First-principles data

Rb2HfF6 [P-3m1], Na incorporated on the Rb sublattice, 1 in 6 | HSE06 | calculated widest gap near the Fermi level: 9.271 eV | calculated gap between filled and empty levels: 9.271 eV